compound, system, functional, remark, result
breakdown of CCHCHCO already adsorbed on ruthenium (0001) into CHCHC* and CO*, -, harmonic transition-state theory on RPBE//rev-vdW-DF2, the saddle is mainly another motion than the bond's breaking, "log10 k_f(200 °C) in s⁻¹ 7.1; log10 k_f(300 °C) in s⁻¹ 8.2; log10 k_f(400 °C) in s⁻¹ 9.0; log10 of the site-normalized backward rate constant in s⁻¹ at unit coverages, 300 °C 1.6"
the reaction cyclo[CH2CH2CH2CH2CH2CH]* → cyclo[CH2CH2CH2CH2CHCH]* + H* on Mo(110), -, harmonic transition-state theory on r2SCAN+rVV10//rev-vdW-DF2, the same calculation in rev-vdW-DF2 missed its lab check on barriers, "log10 k_f(200 °C) in s⁻¹ 12.3; log10 k_f(300 °C) in s⁻¹ 12.3; log10 k_f(400 °C) in s⁻¹ 12.4; log10 of the site-normalized backward rate constant in s⁻¹ at unit coverages, 300 °C 3.7"
dissociation of adsorbed CH2 into CH* and H* on Si-terminated CoSi2(111), -, harmonic transition-state theory on r2SCAN+rVV10//rev-vdW-DF2, the same calculation in rev-vdW-DF2 missed its lab check on barriers, "log10 k_f(200 °C) in s⁻¹ -5.0; log10 k_f(300 °C) in s⁻¹ -1.8; log10 k_f(400 °C) in s⁻¹ 0.4; log10 of the site-normalized backward rate constant in s⁻¹ at unit coverages, 300 °C 3.3"
SiH3CH3* → SiH2CH3* + H* on the Si-terminated C54-TiSi2(111) surface, -, harmonic transition-state theory on rev-vdW-DF2, "this method missed its lab check on barriers; only an estimate, as no saddle converged", "log10 k_f(200 °C) in s⁻¹ 11.9; log10 k_f(300 °C) in s⁻¹ 11.9; log10 k_f(400 °C) in s⁻¹ 11.9; log10 of the site-normalized backward rate constant in s⁻¹ at unit coverages, 300 °C 9.2; log10 of the reactive sticking coefficient at 300 °C -0.5"
SiI2N(C(CH3)(NCH3))(CH3)* → Me-amd* + SiI2* on Si-terminated IrSi(011) (b < a < c), "Me-amd: N,N'-dimethylacetamidinate", harmonic transition-state theory on RPBE//rev-vdW-DF2, -, "log10 k_f(200 °C) in s⁻¹ 4.1; log10 k_f(300 °C) in s⁻¹ 5.5; log10 k_f(400 °C) in s⁻¹ 6.4; log10 of the site-normalized backward rate constant in s⁻¹ at unit coverages, 300 °C -0.7"
scission of surface-bound Al(CH2CHCH2)(CH3) into surface-bound Al(CH3) and CH2CHCH2 on the Al/Rh termination of RhAl(110), -, harmonic transition-state theory on rev-vdW-DF2, this method missed its lab check on barriers, "log10 k_f(200 °C) in s⁻¹ 11.4; log10 k_f(300 °C) in s⁻¹ 11.6; log10 k_f(400 °C) in s⁻¹ 11.8; log10 of the site-normalized backward rate constant in s⁻¹ at unit coverages, 300 °C 6.7"
CHCH(O)CHC(ads) → CCHCH(C)O(ads) + H(ads) on the Ir(111) surface, -, harmonic transition-state theory on r2SCAN+rVV10//rev-vdW-DF2, the same calculation in rev-vdW-DF2 missed its lab check on barriers, "log10 k_f(200 °C) in s⁻¹ 8.8; log10 k_f(300 °C) in s⁻¹ 9.6; log10 k_f(400 °C) in s⁻¹ 10.2; log10 of the site-normalized backward rate constant in s⁻¹ at unit coverages, 300 °C 7.7"
elementary step *COOH → *CO2 + *H on the Ni/Si-terminated (010) facet of NiSi in the cell setting with b < a < c, -, harmonic transition-state theory on rev-vdW-DF2, this method missed its lab check on barriers, "log10 k_f(200 °C) in s⁻¹ 8.8; log10 k_f(300 °C) in s⁻¹ 9.5; log10 k_f(400 °C) in s⁻¹ 10.0; log10 of the site-normalized backward rate constant in s⁻¹ at unit coverages, 300 °C 3.9"
HCHO(ads) → HCO(ads) + H(ads) on the Pt(111) surface, -, harmonic transition-state theory on rev-vdW-DF2, this method missed its lab check on barriers, "log10 k_f(200 °C) in s⁻¹ 12.1; log10 k_f(300 °C) in s⁻¹ 12.2; log10 k_f(400 °C) in s⁻¹ 12.3; log10 of the site-normalized backward rate constant in s⁻¹ at unit coverages, 300 °C 3.0; log10 of the reactive sticking coefficient at 300 °C -0.1"
TaBr4(ads) → TaBr3(ads) + Br(ads) on ε-TaN(10-11) (N termination), -, harmonic transition-state theory on RPBE//rev-vdW-DF2, -, "log10 k_f(200 °C) in s⁻¹ 9.0; log10 k_f(300 °C) in s⁻¹ 9.6; log10 k_f(400 °C) in s⁻¹ 10.0; log10 of the site-normalized backward rate constant in s⁻¹ at unit coverages, 300 °C 3.9"
reaction Ti(CH3CH(CH3)O)4(NH2)* → Ti(CH3CH(CH3)O)4* + NH2* on N/Ti-terminated TiN(100), -, harmonic transition-state theory on RPBE//rev-vdW-DF2, -, "log10 k_f(200 °C) in s⁻¹ 3.3; log10 k_f(300 °C) in s⁻¹ 5.1; log10 k_f(400 °C) in s⁻¹ 6.3; log10 of the site-normalized backward rate constant in s⁻¹ at unit coverages, 300 °C 7.5"
BHCl(ads) → BH(ads) + Cl(ads) on the Cu(111) surface, -, harmonic transition-state theory on rev-vdW-DF2, this method missed its lab check on barriers, "log10 k_f(200 °C) in s⁻¹ 7.7; log10 k_f(300 °C) in s⁻¹ 8.6; log10 k_f(400 °C) in s⁻¹ 9.2; log10 of the site-normalized backward rate constant in s⁻¹ at unit coverages, 300 °C 9.1"
the reaction Ru(acac)* → Ru(CH3C(O)CC(CH3)O)* + H* on Ru/Si-terminated CsCl-type RuSi(110), acac: acetylacetonate, harmonic transition-state theory on r2SCAN+rVV10//rev-vdW-DF2, "the same calculation in rev-vdW-DF2 missed its lab check on barriers; the barrier may be too low, as DFT didn't follow the whole path", "log10 k_f(200 °C) in s⁻¹ 2.1; log10 k_f(300 °C) in s⁻¹ 3.8; log10 k_f(400 °C) in s⁻¹ 5.1; log10 of the site-normalized backward rate constant in s⁻¹ at unit coverages, 300 °C 4.3"
dissociation AlH(acac)* → AlH* + acac* on the Al/Ir-terminated IrAl(110) surface, acac: acetylacetonate, harmonic transition-state theory on optB88-vdW//rev-vdW-DF2, "the same calculation in rev-vdW-DF2 missed its lab check on barriers; a bond is so stretched that an adsorbate may be little more than its pieces; the saddle has no imaginary mode on a rigid slab; the surface itself rearranges; the barrier may be far too high, as the path may not begin at the reactant's lowest pose", log10 k_f(200 °C) in s⁻¹ -8.7; log10 k_f(300 °C) in s⁻¹ -5.4; log10 k_f(400 °C) in s⁻¹ -3.1
reaction CH2CHCH* + O* → CH2CHC* + OH* on the Rh(111) surface, -, harmonic transition-state theory on RPBE//rev-vdW-DF2, -, "log10 of the forward rate constant in site⁻¹ s⁻¹ at 200 °C and unit coverages 0.5; log10 of the forward rate constant in site⁻¹ s⁻¹ at 300 °C and unit coverages 2.7; log10 of the forward rate constant in site⁻¹ s⁻¹ at 400 °C and unit coverages 4.3; log10 of the site-normalized backward rate constant in s⁻¹ at unit coverages, 300 °C 3.6"
the reaction Mo(N(CH3)2)* → Mo* + N(CH3)2* on Mo/N-terminated β-Mo2N(001), -, harmonic transition-state theory on optB88-vdW//rev-vdW-DF2, the same calculation in rev-vdW-DF2 missed its lab check on barriers, "log10 k_f(200 °C) in s⁻¹ 4.6; log10 k_f(300 °C) in s⁻¹ 6.0; log10 k_f(400 °C) in s⁻¹ 7.1; log10 of the site-normalized backward rate constant in s⁻¹ at unit coverages, 300 °C 10.3"
dissociation of adsorbed SiCl2F2 into SiCl2F* and F* on Si-terminated Mo5Si3(110), -, harmonic transition-state theory on rev-vdW-DF2, this method missed its lab check on barriers, "log10 k_f(200 °C) in s⁻¹ 1.8; log10 k_f(300 °C) in s⁻¹ 3.6; log10 k_f(400 °C) in s⁻¹ 4.8; log10 of the site-normalized backward rate constant in s⁻¹ at unit coverages, 300 °C -1.2; log10 of the reactive sticking coefficient at 300 °C -9.9"
the reaction Ru(C2H4)F4* → RuF4* + C2H4* on Al-terminated RuAl(100), -, harmonic transition-state theory on rev-vdW-DF2, "this method missed its lab check on barriers; only an estimate, as no saddle converged", "log10 k_f(200 °C) in s⁻¹ 4.3; log10 k_f(300 °C) in s⁻¹ 6.2; log10 k_f(400 °C) in s⁻¹ 7.6; log10 of the site-normalized backward rate constant in s⁻¹ at unit coverages, 300 °C 8.2"
the reaction CH2NH2* → CHNH2* + H* on Si-terminated MnP-type RhSi(011) (axes b < a < c), -, harmonic transition-state theory on optB88-vdW//rev-vdW-DF2, the same calculation in rev-vdW-DF2 missed its lab check on barriers, "log10 k_f(200 °C) in s⁻¹ 6.4; log10 k_f(300 °C) in s⁻¹ 7.7; log10 k_f(400 °C) in s⁻¹ 8.6; log10 of the site-normalized backward rate constant in s⁻¹ at unit coverages, 300 °C 9.1"
the reaction Al(N(CH3)2)3* + Ta(CH3)3Cl2* → Al(N(CH3)2)3Cl* + Ta(CH3)3Cl* on Al-terminated Al3Ta(110), -, harmonic transition-state theory on r2SCAN+rVV10//rev-vdW-DF2, "the same calculation in rev-vdW-DF2 missed its lab check on barriers; an adsorbed state has a lower form, perhaps behind a barrier", log10 of the forward rate constant in site⁻¹ s⁻¹ at 200 °C and unit coverages 4.7; log10 of the forward rate constant in site⁻¹ s⁻¹ at 300 °C and unit coverages 5.5; log10 of the forward rate constant in site⁻¹ s⁻¹ at 400 °C and unit coverages 6.1
reaction Ti(N(CH3)2)2(Cp)* → Ti(N(CH3)2)(Cp)* + N(CH3)2* on Al-terminated γ-TiAl(110), -, harmonic transition-state theory on optB88-vdW//rev-vdW-DF2, the same calculation in rev-vdW-DF2 missed its lab check on barriers; the program warned about an electronic state, "log10 k_f(200 °C) in s⁻¹ 7.3; log10 k_f(300 °C) in s⁻¹ 8.4; log10 k_f(400 °C) in s⁻¹ 9.1; log10 of the site-normalized backward rate constant in s⁻¹ at unit coverages, 300 °C 4.9"
CH3N(C)CH2C(CH2)O(ads) → CH3N(C)CH2C(CH)O(ads) + H(ads) on the Ni(111) surface, -, harmonic transition-state theory on r2SCAN+rVV10//rev-vdW-DF2, the same calculation in rev-vdW-DF2 missed its lab check on barriers, "log10 k_f(200 °C) in s⁻¹ 6.8; log10 k_f(300 °C) in s⁻¹ 7.9; log10 k_f(400 °C) in s⁻¹ 8.7; log10 of the site-normalized backward rate constant in s⁻¹ at unit coverages, 300 °C 8.3"
"reaction SiFI(a) → SiI(a) + F(a) on PtSi(011), Si termination, b < a < c axis convention", -, harmonic transition-state theory on r2SCAN+rVV10//rev-vdW-DF2, the same calculation in rev-vdW-DF2 missed its lab check on barriers, "log10 k_f(200 °C) in s⁻¹ 6.2; log10 k_f(300 °C) in s⁻¹ 7.3; log10 k_f(400 °C) in s⁻¹ 8.0; log10 of the site-normalized backward rate constant in s⁻¹ at unit coverages, 300 °C 2.1"
WOI(ads) → WO(ads) + I(ads) on Si-terminated tetragonal WSi2(112), -, harmonic transition-state theory on r2SCAN+rVV10//rev-vdW-DF2, the same calculation in rev-vdW-DF2 missed its lab check on barriers; the surface itself rearranges, "log10 k_f(200 °C) in s⁻¹ 5.3; log10 k_f(300 °C) in s⁻¹ 6.5; log10 k_f(400 °C) in s⁻¹ 7.4; log10 of the site-normalized backward rate constant in s⁻¹ at unit coverages, 300 °C 8.4"
C2(ads) → 2 C(ads) on Al3Sc(111) (Al/Sc termination), -, harmonic transition-state theory on r2SCAN+rVV10//rev-vdW-DF2, the same calculation in rev-vdW-DF2 missed its lab check on barriers; the surface itself rearranges, log10 k_f(200 °C) in s⁻¹ -1.7; log10 k_f(300 °C) in s⁻¹ 0.9; log10 k_f(400 °C) in s⁻¹ 2.7
the reaction SiH3N(CH3)2* → SiH2N(CH3)2* + H* on Si-terminated NbSi2(10-12), -, harmonic transition-state theory on RPBE//rev-vdW-DF2, it probably has a faster way to split, "log10 k_f(200 °C) in s⁻¹ 12.8; log10 k_f(300 °C) in s⁻¹ 12.9; log10 k_f(400 °C) in s⁻¹ 13.0; log10 of the site-normalized backward rate constant in s⁻¹ at unit coverages, 300 °C 8.2; log10 of the reactive sticking coefficient at 300 °C -1.6"
reaction AlH2(Me-amd)* → AlH(Me-amd)* + H* on Al-terminated θ-CuAl2(001), "Me-amd: N,N'-dimethylacetamidinate", harmonic transition-state theory on r2SCAN+rVV10//rev-vdW-DF2, the same calculation in rev-vdW-DF2 missed its lab check on barriers, "log10 k_f(200 °C) in s⁻¹ 6.4; log10 k_f(300 °C) in s⁻¹ 7.7; log10 k_f(400 °C) in s⁻¹ 8.6; log10 of the site-normalized backward rate constant in s⁻¹ at unit coverages, 300 °C 13.1; log10 of the reactive sticking coefficient at 300 °C 0.0"
reaction Zr(CH3)(Cp)* → Zr(CH3)* + (Cp)* on Si-terminated ZrSi2(021) (axes c < a < b), -, harmonic transition-state theory on RPBE//rev-vdW-DF2, -, "log10 k_f(200 °C) in s⁻¹ -5.8; log10 k_f(300 °C) in s⁻¹ -2.3; log10 k_f(400 °C) in s⁻¹ 0.2; log10 of the site-normalized backward rate constant in s⁻¹ at unit coverages, 300 °C 5.8"